CoPdSi2 (P21) (+1% biaxial strain in the (100) plane) was studied in DFT-r2SCAN, where its calculated bandgap energy equals 0.0 eV.
Within HSE06@PBE, AlBNP (No. 187) (on the lattice of GaBNP) is found to have a calculated minimum vertical band gap of 1.318 eV.